Calculated properties

formula & symmetry & system & theory & magnetic ions' share of the states at the poorer edge of the gap by DMFT, taken as 0 if there is no gap or a wide band sets it [%] & mean lasting moment of the Co atoms by DMFT [μB] \\
\hline
Co3Ni & P63/mmc & double counting: fixed, bands: r2scan, kelvin: 600 & r²SCAN+DMFT at 600 K with a fixed double counting & 0.00 & 0.76 \\